Au3Hf2Li in P4mm; DFT (PBEsol); bulk modulus K: 135 GPa
AlB2P3 in P3m1, pressurized to 4 GPa; PBE0-1/3; calculated band gap: 1.87 eV
Mn6N in P-31m, biaxially strained by +1.6% in the (0001) plane; DFT-LDA; electronic DOS in a window of about ±0.2 eV centered on the Fermi energy: 1.059 states/eV per atom; energy difference ΔE with respect to the unstrained lattice: 7.897 meV/atom; ⟨σ∥⟩ (tension positive): 8.031 GPa
As2SSe3Sr in P1; DFT (r2SCAN); ρ: 4.148 g/cc; average nearest-neighbour interatomic distance: 2.417 angstrom; unit-cell parameter a: 5.776 angstrom; lattice parameter b: 6.132 angstrom; c: 6.268 angstrom; mean nearest-neighbour distance of S: 2.195 angstrom
PdNiO2 in R-3m, +1% biaxial strain in the (0001) plane; hybrid DFT (HSE06); cell volume per atom: 10.7 A^3/atom
ClF3H2Na2 in Pm, (001) biaxial strain, ε∥ = +4.5%, ε⊥ = 0; MACE-MPA-0 (machine-learned potential); lowest optical-branch frequency at the BZ center (negative for an imaginary mode): 51.42 1/cm
AsBiSr2Zn in P2_1/m; DFT (r2SCAN); cell volume per atom: 32.2 A^3/atom
HfTe in Pnma; DFT (PBEsol); electronic DOS in a window of about ±0.4 eV centered on the Fermi energy: 0.391 states/eV per atom; Γ-point frequency of the computational cell's topmost phonon branch: 180.7 1/cm
Au2HgS2Se2Si in C2; DFT (r2SCAN); cell volume per atom: 25.9 A^3/atom
CdPb3S5Sn in R3m, uniaxial [0001] strain of +1%, laterally clamped; hybrid DFT (HSE06); calculated lowest direct bandgap: 0.823 eV; energy difference ΔE with respect to the unstrained lattice: 0.698 meV/atom; uniaxial stress (tension positive): 0.907 GPa
Co6LuScTi4 in I4/mmm; PBEsol+SOC; magnetic moment: 0.29 μB per atom
OsPdP in F-43m; r2SCAN-L; electronic DOS in a window of about ±0.2 eV centered on the Fermi energy: 0.393 states/eV per atom; ⟨vF⟩: 7.731 10⁵ m/s
Al2PAs in P3m1, +1.5% uniaxial strain along [0001]; DFT-LDA; cell volume per atom: 21.4 A^3/atom
N3Ta2V in P-62c, with the lattice vectors of Ta2NbN3; DFT (r2SCAN); average nearest-neighbour interatomic distance: 2.081 angstrom; mean V-site bond distance (CN = 6): 2.169 angstrom
Al2MgO4 in R3m; hybrid DFT (HSE06) (remark: doubtful: it includes the strain energy of another functional's geometry); ΔE relative to Fd-3m: 51.47 meV/atom
B2CoCuPr in F222; DFT (PBEsol); electronic DOS in a window of about ±0.4 eV centered on the Fermi energy: 1.643 states/eV per atom; near-EF spin polarization: 63.83 %; maximum spin magnetic moment on a single atom: 1.867 μB